Simulation summary

According to r2SCAN, of the electrons alone, at long wavelengths, NaCl3 [R-3m] has a refractive index n of 1.759 and an optical birefringence of 0.826.